DFT results

[r2SCAN+rVV10] α-AlF3(01-12) with one added AlF3 unit, reaction AlBr2* + F* + HBr(g) → AlBr3* + HF(g) at the added Al atom (originally bonded to 5 F), 1.92 nm² cell (remark: not checked against measurements; a state may be metastable): ΔE of ligand uptake = 0.53 eV
[ωB97M-V//r2SCAN+rVV10] fluorinated (-111) facet of m-HfO2 carrying 18.3 F per square nanometre, reaction Hf(acac)* + F* + Hacac(g) → Hf(acac)2* + HF(g) at a top Hf atom (originally bonded to already come out onto the surface, 6.3 Å from its site, and has 6 F), restructured surface, 1.31 nm² supercell (remark: not checked against measurements; the surface has many rebuilt forms, and lower ones may exist; the surface is metastable, as it has a lower form): ΔE of ligand uptake = -0.89 eV
[rev-vdW-DF2//r2SCAN+rVV10] (100)-oriented β-ZrF4 surface, reaction Zr(CH3)* + F* + Al(CH3)3(g) → Zr(CH3)2* + AlF(CH3)2(g) at a top Zr atom (originally bonded to 6 F), surface area of 1.54 nm² per cell (remark: not checked against measurements): ΔE of ligand uptake = 0.44 eV
[r2SCAN+rVV10] InF3(01-12), reaction In(acac)2* + F* + Sn(acac)2(g) → In(acac)3* + SnF(acac)(g) at a top In atom (originally bonded to 6 F), 1.17 nm² cell (remark: not checked against measurements; a state may be metastable; crowded by its periodic images): ΔE of ligand uptake = 0.63 eV
[HSE06-D3(BJ)//r2SCAN+rVV10] AlOF (amorphous), reaction Al(hfac)2* + F* + Hhfac(g) → Al(hfac)3* + HF(g) at a top Al atom (originally bonded to 4 F and 2 O), restructured surface, 1.39 nm² supercell (remark: not checked against measurements; a state may be metastable; crowded by its periodic images; one site of one small amorphous model): ΔE of ligand uptake = 1.25 eV
[HSE06-D3(BJ)//r2SCAN+rVV10] F-covered amorphous Al2O3 (7.2 F atoms/nm²), reaction Al(HCOO)* + F* + HCOOH(g) → Al(HCOO)2* + HF(g) at a top Al atom (originally bonded to 2 O and 2 F), surface area of 1.11 nm² per cell (remark: not checked against measurements; a state may be metastable; one patch of a glass that a learned potential made; the surface is metastable, as it has a lower form): ΔE of ligand uptake = 0.14 eV
[rev-vdW-DF2//r2SCAN+rVV10] fluorinated monoclinic ZrO2(-111), with 18.0 F per nm², reaction Zr* + F* + CH4(g) → Zr(CH3)* + HF(g) at a top Zr atom (originally bonded to already come out onto the surface, 6.4 Å from its site, and has 6 F), in a rebuilt form of the surface, 1.33 nm² cell (remark: not checked against measurements; includes a rearrangement of the surface; the surface has many rebuilt forms, and lower ones may exist; the surface is metastable, as it has a lower form): ΔE of ligand uptake = 2.76 eV
[r2SCAN+rVV10] clean wurtzite ZnO(10-10) surface, reaction ZnCl2(NH3)* + NH3(g) → ZnCl2(NH3)2* at a top Zn atom (originally bonded to 3 O), surface area of 1.34 nm² per cell (remark: not checked against measurements; a state may be metastable): ΔE of ligand uptake = -1.30 eV